DFT results

Compound; Space group; Theory; E_f [eV per atom]
AgCu2Y2; Cmmm, orthorhombic; r²SCAN; -0.27